Computed values

| compound | system | method | remark | result |
|---|---|---|---|---|
| Al atom dissolved interstitially in amorphous SiO₂ | in charge state +1, EF = (E_VBM + E_CBM)/2, averaged over the most favourable site per cell | DD-PBE0 on r2SCAN geometries | not checked against measurements; a learned potential made the glass | solution energy relative to a free Al atom -3.33 eV |
| β-Si3N4(0001) with 6.0 F and 6.0 NH per nm², after adsorbing 4.0 HF per nm² | 1.50 nm² cell | RPBE//r2SCAN+rVV10 | a rebuilt layer, which a real surface needn't reach | change in vacuum level on surface modification, aligned to the potential in the slab interior 0.19 eV |